Computed values

Q: What does DFT (PBEsol) give for a Si-on-As substitution (Si_As) (next to 4 In) in In5AlP4As2 in P3m1 (1 out of 8) (remark: doubtful: the moment doesn't fit the electron count, so bands are partly filled on this k-mesh)?
A: The net spin magnetic moment per cell is 0.556 Bohr magnetons and the largest local magnetic moment (spin contribution) is 0.069 Bohr magnetons.